Simulation summary

With r²SCAN, we obtain for Mg2SnSiAs4 (I-4) a lattice constant a of 5.994 Å, a lattice constant c of 11.35 Å, a density of 4.034 g/cm³ and a mean distance to the nearest neighbour of 2.457 Å.
With PBEsol+SOC, we obtain for monoclinic SrAsH (P2₁/m, No. 11) a lowest optical phonon at the zone centre (negative if imaginary) of 60.35 cm⁻¹.
With GGA-PBEsol, we obtain for orthorhombic Nb₂W₂CN₃ (Pmm2, No. 25) a density of states within about 0.2 eV of the Fermi level of 0.292 states/eV per atom, a shear modulus (Hill average) of 218.9 GPa, a Young's modulus (Hill average) of 546.6 GPa, a Poisson's ratio (Hill average) of 0.249, a longitudinal speed of sound in a polycrystal of 7.370 km/s and a transverse speed of sound in a polycrystal of 4.262 km/s.
With optPBE-vdW, we obtain for Rh6Cu3Sn2Si (Immm) a density of states within about 0.4 eV of the Fermi level of 0.521 states/eV per atom and an energy of mixing from Rh2CuSi and Rh2CuSn in the Fm-3m structure of -1.141 meV/atom.
Calculations on trigonal Cs₃ClI₂ (P-3m1, No. 164) with MACE-MPA-0 (machine-learned potential) yield an elastic constant C44 of 5.23 GPa, a Poisson's ratio (Hill average) of 0.299, a longitudinal speed of sound in a polycrystal of 1.929 km/s, a transverse speed of sound in a polycrystal of 1.032 km/s and an elastic Debye temperature of 90.95 K.
With GGA-PBEsol, we obtain for tetragonal ordered K₀.₅Rb₀.₅GaTe₂ (I422, No. 97) (remark: doubtful) a static dielectric constant of 11.
Calculations on orthorhombic Rb₂Cu₂HfS₄ (C222, No. 21) (+1.5% uniaxial strain along [001]) with PET-MAD-S 1.6 (machine-learned potential) (remark: without LO-TO splitting) yield a highest zone-center phonon of 387 cm-1.
Calculations on orthorhombic ordered Ga₀.₂₅Al₀.₇₅P₀.₇₅Sb₀.₂₅ (Amm2, No. 38) with AM05 yield a theoretical smallest direct gap of 0.531 eV.
Calculations on Pd3PtPb4 (Pm) (on the lattice of Pd3PtSn4) with GGA-PBEsol yield a lowest optical phonon at the zone centre (negative if imaginary) of 57.14 cm⁻¹.
Calculations on monoclinic BiGaO₃ (Cm, No. 8) (at 12 GPa) with r2SCAN+D3(BJ)-ATM (remark: without LO-TO splitting) yield a highest zone-center phonon of 713 cm-1.
Calculations on orthorhombic ordered BaGe₁.₅Sn₀.₅ (Pmm2, No. 25) with N12 yield a formation energy of -0.4 eV/atom.
Calculations on tetragonal MgGa₂Se₄ (P-42m, No. 111) with r²SCAN (remark: doubtful) yield a hole mass (harmonic mean over directions) of 0.849 m_e.